tetragonal Ru2Cu in P4/mmm by DFT-PBEsol => density ρ 9.900 g/cm^3, ⟨dNN⟩ 2.453 angstrom, lattice parameter a 4.223 angstrom, lattice parameter c 2.499 angstrom, mean bond length between the Ru site and its 4 nearest neighbours 2.453 angstrom
NbMn2 Laves phase by DFT-PBEsol => density ρ 8.846 g/cm^3, ⟨dNN⟩ 2.479 angstrom, lattice parameter a 4.751 angstrom, lattice parameter c 7.789 angstrom, mean bond length between the Nb site and its 16 nearest neighbours 2.817 angstrom [experiment: a = 4.891, c = 7.969 Å (MgZn2 type (C14))]
tetragonal YMnC in P4/nmm by DFT-PBEsol => density ρ 5.962 g/cm^3, ⟨dNN⟩ 2.223 angstrom, lattice parameter a 3.290 angstrom, lattice parameter c 8.019 angstrom, mean bond length between the C site and its 4 nearest neighbours 2.009 angstrom
B2 ZnY in Pm-3m by DFT-PBEsol => density ρ 5.874 g/cm^3, ⟨dNN⟩ 3.048 angstrom, lattice parameter a 3.520 angstrom, mean bond length between the Zn site and its 8 nearest neighbours 3.048 angstrom [experiment: a = 3.558 Å (β' (ordered beta-brass type), single crystal, 4.2 K, X-ray diffraction)]
monoclinic Bi4SbO4Br in C2/m by DFT-PBE => density ρ 8.765 g/cm^3, ⟨dNN⟩ 2.518 angstrom, lattice parameter a 13.45 angstrom, cell parameter along the b axis 3.985 angstrom, lattice parameter c 8.124 angstrom, β angle of the conventional unit cell 106.5 degrees
Lu2ZnS4 in Fd-3m by DFT-PBE => density ρ 5.671 g/cm^3, ⟨dNN⟩ 2.483 angstrom, lattice parameter a 10.84 angstrom, mean bond length between the Zn site and its 4 nearest neighbours 2.405 angstrom
cubic Ge2SnZrO6 in Fm-3m by DFT-r2SCAN => density ρ 5.607 g/cm^3, ⟨dNN⟩ 2.185 angstrom, lattice parameter a 8.115 angstrom, mean bond length between the Ge site and its 12 nearest neighbours 2.869 angstrom
orthorhombic SnGe2O6 in C222 by DFT-PBE => density ρ 3.567 g/cm^3, ⟨dNN⟩ 1.767 angstrom, lattice parameter a 5.521 angstrom, cell parameter along the b axis 9.859 angstrom, lattice parameter c 6.158 angstrom, mean bond length between the Ge site and its 4 nearest neighbours 1.744 angstrom